Computed values

When CaGaAl (space group Pnma) (wavelength: 260, thickness: 10) is calculated with r2SCAN, from the optical spectrum, the plasma energy of the free electrons is 2.88 eV.
When CdHf2 (space group I4/mmm) is calculated with DFT-r2SCAN, the resistivity at 300 K of a square wire 8 nm wide in r2SCAN is 46.1 μΩ cm.
When CaSbO2I (space group P21/m) is calculated with r2SCAN+rVV10, the bulk modulus is 51 GPa.
When Bi4RuI2 (space group I4/m) is calculated with r2SCAN+rVV10, the holes' distance to the next band at their edge is 0.64 eV, the electrons' least distance to the next band, among the states near their edge is 0.00 eV, the holes' least distance to the next band, among the states near their edge is 0.14 eV, the mean mass of the heavier carrier is 3.46 mₑ and the contrast between the electrons' and the holes' directions is 8.4.